{"formula": "Rh-Pd compound RhPd", "sg": "#123", "case": "using the RhNi cell parameters", "xc": "GGA-PBEsol", "resistivity times mean free path, ρλ (in the basal plane) [10⁻¹⁶ Ω m²]": 3.567, "resistivity times mean free path, ρλ (along c) [10⁻¹⁶ Ω m²]": 3.299}